Computed values

HISS gives a Si dangling bond (backed by two O and one Si) near the interface of SiO2 on Si(110) (1.4 Å into the amorphous SiO2 from interface 1, total charge 0, reaction: Si-H + H2O → Si-OH + H2) (remark: one path at one site in one model; not checked against measurements) a forward reaction barrier of 1.89 eV.
r²SCAN+rVV10 gives near-interface V_O for SiO2 on the polar c-plane faces of 4H-SiC (0.4 Å into the amorphous SiO2 from interface 2, the C face, (000-1), of 4H-SiC against SiO2, total charge 0, reaction: Si-C + H2 → Si-H + H-C) (remark: one path at one site in one model; not checked against measurements) a forward reaction barrier of 0.79 eV, an activation energy of the reverse reaction of 2.68 eV and a ΔE = E_final − E_initial of -1.89 eV.
DFT-HSE06 predicts that a Si dangling bond bonded to two Si atoms and one O atom near the SiO2/strained Si0.75Ge0.25(001) interface, Si0.75Ge0.25 at the in-plane lattice constant of Si (0.7 Å into the Si0.75Ge0.25 from interface 2, total charge 0, reaction: Si• + H2 → Si-H + H) (remark: one path at one site in one model; the released atom ends up bonded, not free; this method missed its lab check) has a forward reaction barrier of 0.47 eV, an activation energy of the reverse reaction of 0.48 eV and a ΔE = E_final − E_initial of -0.01 eV.